{"formula": "quartz (silicon dioxide)", "sg": "P3221", "case": "B–B defect pair (B(Si)–B(Si)), charge -1, C1 symmetry, atom: the defect's B with the longer distance to its nearest O, with 4 O as neighbours", "xc": "r²SCAN", "largest principal self-force constant with all other atoms frozen [eV/Å²]": 31.4, "self-force constant along the middle principal axis with the rest of the lattice frozen [eV/Å²]": 28.6, "smallest eigenvalue of the on-site force-constant matrix with all other atoms held fixed [eV/Å²]": 16.4}
{"formula": "hydroxyl-terminated α-Al2O3(0001) (15.3 μ-OH/nm²)", "case": "band of the bend of OH bonded to two Al and Mo (mixed with the bend of OH bonded to two Al; the 4th highest in wavenumber of 4 such; one mode per cell) at the reacting site after the step O-H* + MoOCl4 → O-MoOCl3* + HCl, 1.4 nm² supercell", "xc": "PBEsol", "remark": "not checked against measurements; the product may have lower forms; less sure, as it couples to atoms that were held; rough, from few k-points", "infrared band strength per cell, summed over the two in-plane axes [km/mol]": 190}